Computed values

PET-OMAD-S (machine-learned potential) gives monoclinic ordered PdSi0.5Ge0.5 in P21/c (2 + 2 superlattice) an incompressibility of 146 GPa.
PET-OMAD-S (machine-learned potential) predicts that monoclinic ordered PbCdSeTe0.5S0.5 in Pm (1 + 1 superlattice) has an incompressibility of 46 GPa.
DFT-PBE gives tetragonal IrAg in P4/nmm (2 + 2 superlattice) an incompressibility of 165 GPa.
MACE-MPA-0 (machine-learned potential) predicts that orthorhombic Fe4RuPd in Cmmm (1 + 1 superlattice) has an incompressibility of 184 GPa.